Simulation summary

Cs2NaCrCl6 (Fm-3m), double counting: following, kelvin: 600 by PBEsol+DMFT at 600 K, paramagnetic -> largest dynamically screened local magnetic moment along a single axis in the paramagnetic phase (DMFT) 3.0 μB
MnCr2SeS3 (Cm) by r2SCAN meta-GGA -> cell volume per atom 18.6 A^3/atom
Lu2BiO4I (P4mm) by optB86b-vdW -> cell volume per atom 17.6 A^3/atom
CsNa5P2 (P3m1) by r2SCAN meta-GGA -> volumetric mass density 2.24 g/cm^3, E_compound − E_competing phases 33 meV/atom, cohesive energy of the solid 2.02 eV/atom
La2CdS2I4 (R-3m) by HSE06 hybrid DFT -> computed minimum direct energy gap 2.92 eV
Cs2Pt3As4 (Fmmm) by r2SCAN meta-GGA -> volumetric mass density 6.66 g/cm^3, E_compound − E_competing phases 186 meV/atom, cohesive energy of the solid 3.77 eV/atom, total density of states (TDOS) at E_F 0.47 per eV per atom
silver orthothioantimonite (Ag3SbS3) (P63) by r2SCAN+rVV10 -> volumetric mass density 5.46 g/cm^3, cohesive energy of the solid 3.15 eV/atom [experiment: Ag3SbS3 (pyrargyrite, R3c): density 5.79 g/cm³]
molybdic anhydride (MoO3) (Pm-3m) by r2SCAN+U -> rigidity modulus 125 GPa, Young's modulus 317 GPa